Computed values

compound & symmetry & case & theory & result \\
\hline
PbDyCuS3 & Pnma & temperature: 300 & r2SCAN & maximum directional lattice thermal conductivity at 300 K from the Boltzmann transport equation with r2SCAN 0.93 W m⁻¹ K⁻¹; lattice contribution to the thermal conductivity at 300 K (directional average, single isotope per element, r2SCAN + BTE) 0.62 W m⁻¹ K⁻¹; four-phonon contribution to the total scattering rate of heat-carrying phonons at 300 K (BTE, r2SCAN) 27 %; MFP below which phonons contribute 50% of κ$_{lat}$ at 300 K (r²SCAN, BTE) 2.1 nm \\
ZrGeTe$_{3}$Se & Pmn2$_{1}$ & - & r2SCAN+rVV10 & m$_{h}$* along the heaviest direction 1.41 mₑ; splitting between the top two valence bands at the VBM 0.06 eV; minimum interband spacing to the next-higher band over near-edge electron states 0.00 eV; minimum energy spacing between the highest and second-highest valence bands near the band edge 0.00 eV; energy of the lowest opposite-spin conduction state above the conduction band minimum 0.00 eV; absolute VBM offset between spin channels 0.00 eV \\
Mg$_{2}$InS$_{2}$Br$_{3}$ & C2/m & - & r2SCAN & theoretical density 3.57 g/cm³; E$_{compound}$ − E$_{competing}$ phases 47 meV per atom; E$_{coh}$ 3.34 eV/atom \\
PbLaO2Cl & P21/m & - & HSE06 & computed E$_{gap}$ 4.20 eV \\
Ga$_{3}$HfN$_{4}$ & P3m1 & - & r2SCAN & hyperbolic bandwidth 0.53 eV; chroma 26; lightness index L* 51; CIELAB red–green component 21; CIE 1976 colour parameter b* 14; minimum ħω_p over polarizations 0.49 eV \\
Cu$_{2}$O$_{2}$S & I$\bar{4}$ & - & HSE06 & computed smallest direct gap 2.39 eV \\
La$_{2}$ZnSb & Fm$\bar{3}$m & - & r2SCAN+rVV10 & theoretical density 6.85 g/cm³; E$_{coh}$ 3.96 eV/atom; total density of states (TDOS) at E$_{F}$ 0.681 per eV per atom \\
Na$_{5}$AgSb$_{2}$S$_{6}$ & Pm & - & HSE06 & volume per atom 25.0 Å^3/atom \\
Cd$_{4}$AsSe$_{2}$Cl & Pmn2$_{1}$ & - & r2SCAN & smallest principal effective mass of holes 0.86 mₑ; m$_{h}$* along the heaviest direction 9.60 mₑ; density of states effective mass of holes m$_{dh}$ 2.67 mₑ; splitting between the top two valence bands at the VBM 0.18 eV; minimum energy spacing between the highest and second-highest valence bands near the band edge 0.00 eV; absolute VBM offset between spin channels 0.00 eV \\
Ag$_{4}$I$_{3}$Cl & Pm$\bar{3}$m & - & r2SCAN+rVV10 & m$_{h}$* along the heaviest direction 0.45 mₑ; splitting between the top two valence bands at the VBM 0.00 eV; minimum interband spacing to the next-higher band over near-edge electron states 0.69 eV; minimum energy spacing between the highest and second-highest valence bands near the band edge 0.00 eV; maximum electron or hole effective mass over all directions 0.45 mₑ; heavier of the conduction- and valence-band DOS masses 1.39 mₑ \\
Ta$_{2}$BSe$_{2}$ & R$\bar{3}$m & - & r2SCAN+rVV10 & transport spin polarisation P$_{t}$ (negative for minority spin) 0.0 %; v$_{F}$ (rms) 6.11 10⁵ m/s; minimum directional plasma frequency 1.63 eV; resistivity scaling figure of merit ρ$_{0}$ × λ 19.4 10⁻¹⁶ Ω m²; best-axis resistivity scaling figure of merit ρ$_{0}$ × λ 13.7 10⁻¹⁶ Ω m²; ρ × λ (worst-case axis) 108.4 10⁻¹⁶ Ω m² \\
ScHf$_{2}$Ti$_{5}$N$_{8}$ & I4/mmm & - & r2SCAN & minimum ħω_p over polarizations 6.25 eV; solar absorptance of a flat surface 26 %; −Re(ε)/Im(ε) at a wavelength of 633 nm 3.03; optical reflectivity at a wavelength of 633 nm 82 %; difference in %R between polarizations (λ = 633 nm) 7 points; ratio of the two largest principal plasma energies (smaller/larger) 1 \\
BaMg$_{2}$Cd$_{2}$ & I4/mmm & - & PBEsol & computed E$_{gap}$ 0.00 eV \\
KPdH4 & P4/mmm & - & r2SCAN & E$_{f}$ -0.20 eV/atom \\
YThP$_{2}$ & P4/mmm & - & phonons alone in PBEsol, at 300 K, with spin-orbit coupling & resistivity due to phonon scattering at 300 K, calculated with spin-orbit interaction 13.69 micro-ohm cm; electron mean free path λ at 300 K (with SOC) 12.8 nm \\
CaFeZnAs$_{2}$ & P2$_{1}$/c & - & r2SCAN & volume per atom 20.3 Å^3/atom \\